compound	case	functional	remark	mean ICOHP per O–Cu bond for added O coordinated to 4 Cu and lying more than 0.6 Å below at least one of them [eV]	bond order (ICOBI) averaged over the bonds from added O to its Cu neighbours (4 bonded, one or more over 0.6 Å higher than the O)
copper (111) surface, bare before adsorption, with 27.3 × 10¹⁴ O atoms/cm² adsorbed	lateral cell area of 0.66 nm²	r2SCAN+rVV10	a rebuilt layer, which a real surface needn't reach; from a provisional projection	-2.47	0.30